Calculated properties

When monoclinic In11YN12 (Cm) (carriers: electrons) is calculated with HSE06 with spin-orbit coupling where it matters, over all directions, the CBM effective mass is 0.12 m_e.
We ran HSE06 with spin-orbit coupling where it matters, over all directions on trigonal AlGaSi2As2 (P3m1) and found that its CBM effective mass is 0.37 m_e.